initially bare rutile GeO2(110), after adsorbing 1.9 HBr per nm², removal of one surface atom as H2O(g), 1.07 nm² cell; HSE06//r2SCAN+rVV10 (remark: not checked against measurements; an upper bound; sensitive to the slab's thickness); removal energy (at the easiest site found, with any ligands taken from the surface) 3.85 eV
β-Si3N4(10-10) with 4.5 NH2 and 4.5 NH per nm², after adsorbing 1.5 HF per nm², removal of one surface atom as NH3(g), 1.32 nm² cell; HSE06//r2SCAN+rVV10 (remark: not checked against measurements; an upper bound); removal energy (at the easiest site found, with any ligands taken from the surface) 0.26 eV
initially bare GaAs(110), after adsorbing 11.8 Br per nm², removal of one surface atom as GaBr3(g), 1.35 nm² cell; HSE06//r2SCAN+rVV10 (remark: not checked against measurements; a rebuilt layer, which a real surface needn't reach; an upper bound); removal energy (at the easiest site found, with any ligands taken from the surface) 0.22 eV
Cl-adsorbed Ta(110) (θ = 6.5 Cl/nm², initially adsorbate-free surface), removal of one surface atom as TaCl3(g), 0.92 nm² cell; r2SCAN+rVV10 (remark: not checked against measurements; an upper bound); removal energy (at the easiest site found, with any ligands taken from the surface) 9.23 eV
Ge(110):H with one H on every top-layer Ge atom, plus 8.8 adsorbed H per nm², removal of one surface atom as GeH4(g), 1.36 nm² cell; RPBE//r2SCAN+rVV10 (remark: not checked against measurements; a rebuilt layer, which a real surface needn't reach; an upper bound); removal energy (at the easiest site found, with any ligands taken from the surface) 0.55 eV
4H-SiC(000-1) with one H on each top C atom, after adsorbing 2.0 O per nm², removal of one surface atom as SiO(g), 0.98 nm² cell; RPBE//r2SCAN+rVV10 (remark: not checked against measurements; a rebuilt layer, which a real surface needn't reach; an upper bound; on the hexagonally stacked one of this polytype's two terraces); removal energy (at the easiest site found, with any ligands taken from the surface) 3.44 eV
silicon (111) surface, initially bare with a (2×2) adatom and rest-atom structure, with 5.2 × 10¹⁴ I atoms/cm² adsorbed, removal of one surface atom as SiI4(g), 1.53 nm² cell; HSE06//r2SCAN+rVV10 (remark: not checked against measurements; a rebuilt layer, which a real surface needn't reach; an upper bound); removal energy (at the easiest site found, with any ligands taken from the surface) 5.94 eV
initially bare NiAl(110), after adsorbing 17.3 F per nm², removal of one surface atom as NiF2(g), 0.92 nm² cell; RPBE//r2SCAN+rVV10 (remark: not checked against measurements; a rebuilt layer, which a real surface needn't reach; an upper bound); removal energy (at the easiest site found, with any ligands taken from the surface) 5.82 eV
initially bare NiSi(010), in the setting Pnma, whose b is the shortest axis, after adsorbing 14.2 O per nm², removal of one surface atom as Ni(g), 1.13 nm² cell; RPBE//r2SCAN+rVV10 (remark: not checked against measurements; a rebuilt layer, which a real surface needn't reach; an upper bound; the starting surface has a lower form); removal energy (at the easiest site found, with any ligands taken from the surface) 4.79 eV
Cl-adsorbed In0.5Ga0.5As(110) (θ = 4.1 Cl/nm², initially adsorbate-free surface), removal of one surface atom as GaCl3(g), 1.46 nm² cell; RPBE//r2SCAN+rVV10 (remark: not checked against measurements; a rebuilt layer, which a real surface needn't reach; an upper bound; the alloy is an ordered stand-in); removal energy (at the easiest site found, with any ligands taken from the surface) 0.99 eV
Br-adsorbed Mo(211) (θ = 6.2 Br/nm², initially adsorbate-free surface), removal of one surface atom as Mo(g), 0.97 nm² cell; rev-vdW-DF2//r2SCAN+rVV10 (remark: not checked against measurements; an upper bound; r2SCAN+rVV10's magnetism here may be an artefact); removal energy (at the easiest site found, with any ligands taken from the surface) 7.49 eV